r²SCAN predicts that Ga2SrSi2 in I4/mmm has a net magnetization of 0.00 μ_B/atom. r²SCAN predicts that β-NaFeO2-type CdGeN2 (remark: without LO-TO splitting) has a highest optical phonon frequency at Γ of 806 1/cm.